Calculated properties

According to DFT (PBEsol), hexagonal trilithium antimonide (space group P63/mmc) has a lowest zone-centre optic mode frequency (negative when imaginary) of 54.01 1/cm. According to DFT (PBEsol), In2NAs (space group R3m) has a lowest zone-centre optic mode frequency (negative when imaginary) of 46.46 1/cm. According to PET-OMat-S (machine-learned potential), PdNiGeSi (space group P21/m) has a lowest zone-centre optic mode frequency (negative when imaginary) of 94.98 1/cm. According to revPBE, HfSiO4 (hafnium(IV) silicate) (space group Cmmm) has a lowest zone-centre optic mode frequency (negative when imaginary) of 141.3 1/cm. According to DFT (PBE), HfWO4 (space group P21) has a lowest zone-centre optic mode frequency (negative when imaginary) of 109.3 1/cm. At the PET-OMat-S (machine-learned potential) level, CoPt2NiSi4 (space group Pm) shows a lowest zone-centre optic mode frequency (negative when imaginary) of 94.49 1/cm. According to PET-OMat-S (machine-learned potential), HfTaCN (space group P3m1) (on the lattice of TaNbCN) has a lowest zone-centre optic mode frequency (negative when imaginary) of 108.3 1/cm. At the DFT (PBE) level, Mg2SrAs2 (space group P-3m1) shows a lowest zone-centre optic mode frequency (negative when imaginary) of 103.3 1/cm and an average electronic part of the relative permittivity of 8.853. At the PET-OMat-S (machine-learned potential) level, PdPtNa4 (space group R-3m) shows a lowest zone-centre optic mode frequency (negative when imaginary) of 35.94 1/cm. According to MACE-MPA-0 (machine-learned potential), SnRuSr2O6 (space group P4/mmm) has a lowest zone-centre optic mode frequency (negative when imaginary) of 45.18 1/cm. According to DFT (PBEsol), InScY2N4 (space group P2/m) has a lowest zone-centre optic mode frequency (negative when imaginary) of 103.0 1/cm. According to SevenNet-0+D3(BJ) (machine-learned potential), SrLi4S2Br2 (space group P4/mmm) has a lowest zone-centre optic mode frequency (negative when imaginary) of 28.69 1/cm. According to DFT (r2SCAN), MoHfN2 (space group P-6m2) has a lowest zone-centre optic mode frequency (negative when imaginary) of 81.51 1/cm. According to PET-MAD-S 1.6 (machine-learned potential), Nb3AsP2 (space group Cm) has a lowest zone-centre optic mode frequency (negative when imaginary) of 118.4 1/cm. According to PET-OMat-S (machine-learned potential), GeHf2N4 (space group Pm) has a lowest zone-centre optic mode frequency (negative when imaginary) of 55.49 1/cm. According to PET-OMAD-S (machine-learned potential), HfZrSe4 (space group P-4m2) (at 3 GPa) has a lowest zone-centre optic mode frequency (negative when imaginary) of -44.58 1/cm. According to DFT (r2SCAN), a two-dimensional crystal of WSe2 (tungsten(IV) selenide) has a lowest zone-centre optic mode frequency (negative when imaginary) of 172.9 1/cm. According to SevenNet-l3i5 (machine-learned potential), ScLa5O9 (space group P3m1) has a lowest zone-centre optic mode frequency (negative when imaginary) of -78.15 1/cm. At the DFT-LDA level, K3BrI2 (space group P4/mmm) shows a lowest zone-centre optic mode frequency (negative when imaginary) of 30.48 1/cm. At the DFT (PBE) level, ordered Hf0.5Zr0.5O2 (space group Cmmm) (+0.5% biaxial strain in the (001) plane) shows a lowest zone-centre optic mode frequency (negative when imaginary) of 106.6 1/cm, an average electronic part of the relative permittivity of 4.859 and an orientationally averaged refractive index in the long-wavelength limit of 2.204. At the DFT (PBE) level, Pt2TiHg (space group Fm-3m) shows a lowest zone-centre optic mode frequency (negative when imaginary) of 68.16 1/cm. At the DFT (PBEsol) level, Al4YN5 (space group I4/mmm) shows a lowest zone-centre optic mode frequency (negative when imaginary) of -159.5 1/cm. At the DFT (PBEsol) level, ZnPb (space group P-6m2) shows a lowest zone-centre optic mode frequency (negative when imaginary) of 70.05 1/cm. At the vdW-DF-C09 level, 1T-niobium(IV) telluride (space group P-3m1) (+1.5% biaxial strain in the (0001) plane) shows a lowest zone-centre optic mode frequency (negative when imaginary) of 116.3 1/cm. At the DFT (PBE) level, NaAlMo2O8 (sodium aluminum molybdate) (space group P2) shows a lowest zone-centre optic mode frequency (negative when imaginary) of 45.39 1/cm and an average electronic part of the relative permittivity of 5.050. According to r2SCAN+rVV10, PbSiS4 (space group P-4m2) has a lowest zone-centre optic mode frequency (negative when imaginary) of 30.02 1/cm. According to DFT (PBEsol), L12 ScGa3 (space group Pm-3m) has a lowest zone-centre optic mode frequency (negative when imaginary) of 146.4 1/cm. According to DFT-LDA, ScYN2 (space group P4/mmm) has a lowest zone-centre optic mode frequency (negative when imaginary) of -137.6 1/cm. At the DFT (PBEsol) level, AlKTe2 (space group I4/mcm) shows a lowest zone-centre optic mode frequency (negative when imaginary) of 59.45 1/cm, an average electronic part of the relative permittivity of 6.660 and an orientationally averaged refractive index in the long-wavelength limit of 2.581. At the PET-OMAD-S (machine-learned potential) level, ordered Sn0.25Si0.75C (space group Cm) shows a lowest zone-centre optic mode frequency (negative when imaginary) of 106.1 1/cm. According to EAM (force field), FePt3Pd2 (space group Pmmm) has a lowest zone-centre optic mode frequency (negative when imaginary) of 28.46 1/cm. According to DFT (PBEsol), L12 Ni3Fe has a lowest zone-centre optic mode frequency (negative when imaginary) of 209.6 1/cm.